First-principles data

r2SCAN+rVV10 predicts that a Ni atom (in C5H5Ni; bonded to 5 C, and to O of the surface) of the adsorbed product of the step O-H* + NiCp2 → O-Ni(C5H5)* + CpH on α-cristobalite SiO2(101) with 4.9 single silanols per nm² (coverage 0.61 per nm²) (remark: the product may have lower forms) has a d_min(Ni–C) of 2.09 angstrom, a longest Ni–C bond length of 2.13 angstrom, a Ni(adsorbate)-O(surface) bond distance of 1.81 angstrom and a height z (z = 0 at the top heavy atom of the adsorbate-free surface) of 1.3 angstrom.